{"formula": "Ge7C", "sg": "Pm", "xc": "LDA", "bulk elastic modulus [GPa]": 87}